Calculated properties

Crystal & Case & Functional & Remark & Result \\
\hline
Cd interstitial in a-Si$_{3}$N$_{4}$ & averaged over the lowest-energy site in each cell & r2SCAN meta-GGA & not checked against measurements; a learned potential made the glass; the guest binds to a flaw of the glass in some cells & (2+/0) defect level above the top of the valence band 1.29 eV \\
freestanding (011)-oriented HfO$_{2}$ thin film 8 cation layers thick, cut from the ferroelectric orthorhombic Pca2_1 phase & bulk P ∥ c, 1×2 cell, 1 × [OH⁻(ads) on the +P face, H⁺(ads) on the −P face] per 74 Å² cell & one-shot HSE06 on r2SCAN+rVV10 orbitals and geometries & not checked against measurements; includes the effect of the field from its faces' net charge; the bare film is only metastable & reaction energy ΔE per +/− charge pair deposited on the surfaces of the adsorbate-free slab, with H$_{2}$O as reactant (negative if downhill) -3.432 eV \\